First-principles data

[r²SCAN] amorphous phase of InGaZnO4 (270 K/ps quench), O atom (bonded to 2 In and 2 Zn; 3.86 Å from the defect) at interstitial H (charge -1; as a hydroxyl; nearest metals Ga at 2.5 Å, In at 2.7 Å, Zn at 3.0 Å, In at 3.4 Å and In at 3.5 Å) (remark: not checked against measurements; a learned potential made the glass; it may ionize in a larger cell; metals trap two of the electrons, and in HSE06 such forms are almost never as stable as charge +1; without the cell's charged background, about 0.2 eV higher per unit of positive charge; with the core hole its sign may differ): ΔE_B(O 1s, initial state) with respect to the pristine-film O average = 0.40 eV, initial-state chemical shift of the O 1s XPS binding energy from the same atom's defect-free value = 0.37 eV